Calculated properties

According to PBE+D3(BJ), a nanosheet of Ga$_2$TeSe (space group P$\bar{3}$m1, no. 164) (4 ML) has a cleavage energy of 0.35 J m-2.
According to PET-OMat-S+D3(BJ) (machine-learned potential), a nanosheet of tetradymite-type Sb$_2$SeTe$_2$ (space group R$\bar{3}$m, no. 166) (3 ML) has a cleavage energy of 0.40 J m-2.
At the PET-MAD-S 1.6+D3(BJ) (machine-learned potential) level, a nanosheet of WSTe (space group R3m, no. 160) (2 ML) shows a cleavage energy of 0.53 J m-2.
At the PBE+D3(BJ) level, a nanosheet of Fe$_2$SSe (space group P4mm, no. 99) (5 ML) (remark: doubtful) shows a cleavage energy of 0.54 J m-2.
At the PBE+D3(BJ) level, a sheet of β-V2O5 (space group P21/m) (1 layer) shows a cleavage energy of 0.36 J m-2.
According to PBE+D3(BJ), a sheet of InS (space group P-6m2) (1 layer) has a cleavage energy of 0.30 J m-2.
According to PBE+D3(BJ), a sheet of In2SeS (space group P-3m1) (2 layers) has a cleavage energy of 0.30 J m-2.
At the PBE+D3(BJ) level, a nanosheet of VOCl (vanadium(III) oxide chloride) (space group Pmmn, no. 59) (2 ML) shows a cleavage energy of 0.27 J m-2.
According to PBE+D3(BJ), a nanosheet of NiSe (nickel(II) selenide) (space group P4/nmm, no. 129) (3 ML) has a cleavage energy of 0.90 J m-2.
At the r²SCAN+D3(BJ) level, a nanosheet of CrSiTe$_3$ (chromium silicon telluride) (space group R$\bar{3}$, no. 148) (2 ML) shows a cleavage energy of 0.34 J m-2.
According to DFT (LDA), a nanosheet of Ga$_2$SeS (space group P3m1, no. 156) (1L) has a cleavage energy of 0.14 J m-2.
According to PBE+D3(BJ), a nanosheet of Hf$_3$S$_2$Se$_2$Te$_2$ (space group C2/m, no. 12) (1L) has a cleavage energy of 0.38 J m-2.
At the PBE+D3(BJ) level, a nanosheet of SnSSe (space group P2$_1$/m, no. 11) (1L) shows a cleavage energy of 0.33 J m-2.
At the PBE+D3(BJ) level, a sheet of 2H-TaS2 (space group P63/mmc) (2 layers) shows a cleavage energy of 0.55 J m-2.
At the PBE+D3(BJ) level, a nanosheet of Sb$_2$S$_3$ (antimony(III) sulfide) (space group Pnma, no. 62) (1L) shows a cleavage energy of 0.58 J m-2.
At the rev-vdW-DF2 level, a nanosheet of orthorhombic palladium disulfide (2 ML) shows a cleavage energy of 0.42 J m-2.
According to r²SCAN+rVV10, a sheet of CrOCl (space group Pmmn) (3 layers) has a cleavage energy of 0.25 J m-2.
According to PBE+D3(BJ), a sheet of In3Se2S (space group Cm) (1 layer) has a cleavage energy of 0.30 J m-2.
According to r²SCAN+D3(BJ), a nanosheet of HfSSe (space group C2/m, no. 12) (5 ML) has a cleavage energy of 0.34 J m-2.
At the PET-OMAD-S+D3(BJ) (machine-learned potential) level, a sheet of BiSbSeTe2 (space group R3m) (3 layers) shows a cleavage energy of 0.71 J m-2.
According to PBE+D3(BJ), a sheet of SnCuO2 (space group P4mm) (1 layer) has a cleavage energy of 0.36 J m-2.
According to rev-vdW-DF2, a nanosheet of SnHfS$_3$Se (space group Cm, no. 8) (1L) has a cleavage energy of 0.35 J m-2.
At the PBE+D3(BJ) level, a sheet of WReS4 (space group Cm) (1 layer) shows a cleavage energy of 0.58 J m-2.
According to PBE+D3(BJ), a nanosheet of Bi$_2$Te$_2$Se (space group R$\bar{3}$m, no. 166) (3 ML) has a cleavage energy of 0.44 J m-2.